{"formula": "As substituting for Si at the (211) twin boundary in C11b WSi2", "case": "one solute atom per 0.85 nm²", "xc": "r2SCAN", "remark": "not checked against measurements", "segregation energy at the most stable site, relative to a substitutional site in bulk WSi₂ (negative = favorable segregation) [eV]": -0.65}